Task: estimate the r2SCAN-D4//ωB97X-D3(BJ) result for electron-impact ion-pair formation from gas-phase ReO₃Br giving ReO₃⁺ and Br⁻ (remark: not checked against measurements).
Answer: thermochemical onset at 0 K 10.95 eV

Q: What does r2SCAN+rVV10//rev-vdW-DF2 give for the CH₃ overlayer on ZrSi₂(021) (Si termination, c < a < b) (slab cell with a surface area of 0.92 nm²) (remark: not checked against measurements; the surface itself rearranges)?
A: The average adsorption energy per adsorbate at a coverage of 8.7 nm⁻² (negative if bound) is -2.09 eV.

Q: What does r2SCAN-D4//ωB97X-D3(BJ) give for the gas-phase dissociative electron attachment e⁻ + InMe(OSiH3) → InMe⁻ + SiH3O (remark: not checked against measurements)?
A: The thermochemical onset at 0 K is 2.51 eV.

Q: What does optB88-vdW//PBE0-D3(BJ) give for the gas-phase reaction MoI3 → MoI2 + I (remark: not checked against measurements)?
A: The enthalpy of reaction at 298 K is 274.3 kJ mol⁻¹.

Task: estimate the r²SCAN result for an As-for-N substitution (AsN) in w-AlN (uncharged).
Answer: As–Al distance to the 3 nearest Al neighbors 2.22 Å, harmonic arsenic–aluminum stretch constant for the 3 closest aluminum atoms 14.0 eV/Å², interatomic distance r(As–Al) to the 4th closest Al atom 2.26 Å and k_stretch(As–Al) for the 4th nearest Al 11.6 eV/Å²

Q: What does HSE06 on r2SCAN geometries give for a Zn atom (bonded to 4 O; 3.79 Å from the defect) at an O vacancy holding one H (charge -1; as H on metal; the missing O was bonded to 2 In and 1 Ga; nearest metals Ga at 1.9 Å, In at 2.0 Å, In at 2.2 Å, Zn at 3.3 Å and Zn at 3.4 Å) in reduced-density amorphous InGaZnO₄ (ρ = 4.75 g cm⁻³) (remark: such values missed their lab check; a learned potential made the glass; the structure isn't a minimum in HSE06; metals trap two of the electrons, and in HSE06 such forms are almost never as stable as charge +1)?
A: The zinc-67 quadrupolar coupling C_Q is -28.6 MHz.

Q: What does PW6B95-D3(BJ)//ωB97X-D3(BJ) give for the gas-phase ligand exchange Pt(acac)2 + Si2H6 → PtH(acac) + CH3C(O)CHC(CH3)OSiH2SiH3 (acac: acetylacetonate) (remark: not checked against measurements; a run didn't converge)?
A: The TS enthalpy at 298 K relative to separated reactants (singlet pathway, step 2 of 2) is 44.4 kJ mol⁻¹.

Q: What does PBEsol + Kubo-Greenwood give for randomly placed V atoms on Al sites in Al3V (I4/mmm) (D022 structure, 6.2 per 100 lattice sites, or 8% of the Al sites, begun with parallel moments, atoms at rest, averaged over directions) (remark: not checked against measurements; unreliable and perhaps mostly an artifact, as the method gives even the perfect crystal a sizable resistivity; the host has few or slow carriers, so it may be off severalfold)?
A: The spin-up residual resistivity (spin parallel to the initial moments) is 690 micro-ohm cm and the spin-resolved residual resistivity for spin opposite to the starting magnetization is 700 micro-ohm cm.

Q: What does ωB97X-D3(BJ) give for the transition state of the gas-phase oxygen transfer Rh(acac)(CO) + N2O → RhO(acac)(CO) + N2 (triplet path; acac: acetylacetonate)?
A: The unsigned imaginary frequency νi is 205 1/cm, the Rh–N distance for the extra bond between the two reactants is 2.43 Å, the bond order (Mayer) of the additional Rh···N bonding interaction between the reactants is 0.32, the sum of Hirshfeld charges on the atoms of the first reactant is 0.36 e and the integrated spin density on the atoms of reactant 1 is 0.99.

Task: estimate the r²SCAN result for an O atom (bonded to 1 In, 2 Ga and 1 Zn; 3.63 Å from the defect) at interstitial H (charge -1; as a hydroxyl; nearest metals Zn at 2.4 Å, Zn at 2.4 Å, In at 2.7 Å, In at 2.7 Å and Ga at 2.7 Å) in amorphous 5:1:3 indium-gallium-zinc oxide (remark: not checked against measurements; a learned potential made the glass; it may ionize in a larger cell; metals trap two of the electrons, and in HSE06 such forms are almost never as stable as charge +1; without the cell's charged background, about 0.2 eV higher per unit of positive charge; with the core hole its sign may differ).
Answer: initial-state contribution to the O 1s binding energy shift from the average over O atoms in the defect-free film 0.80 eV and O 1s binding energy shift in the initial-state approximation, relative to the same atom without the defect 0.03 eV

Task: estimate the scalar-relativistic r2SCAN result for an isolated pair of neutral Na and Ge atoms (lowest electronic state found, relative to the separate atoms) (remark: not checked against measurements).
Answer: interatomic potential at 1 Å 56.35 eV, interatomic potential at 1.1 Å 36.28 eV, interatomic potential at 1.2 Å 24.20 eV, interatomic potential at 1.3 Å 16.60 eV, interatomic potential at 1.4 Å 11.57 eV and interatomic potential at 1.5 Å 8.077 eV

Q: What does r²SCAN give for Sn at the Rh Σ3 (112)[1-10] symmetric tilt GB (fcc) (optimal segregation site, A = 0.71 nm² per solute atom)?
A: The r_min(Sn–Rh) measured from the solute is 2.65 Å, the QTAIM charge of the Sn solute is 0.86 e and the Voronoi volume of the Sn solute is 15.9 Å3.